MACE-MPA-0 (machine-learned potential) run on MoHfN2 (space group P-6m2), -0.8% biaxial strain in the (10-10) plane finished: strain energy E_s = 2.452 meV/atom, average of the two in-plane principal stresses (tension taken as positive) = -4.497 GPa
PW91 run on L12 trinickel silicide finished: ν_VRH = 0.291, longitudinal acoustic velocity (polycrystalline average) = 7.007 km/s, aggregate shear-wave velocity V_S = 3.806 km/s, elastic Debye temperature θ_D = 572.3 K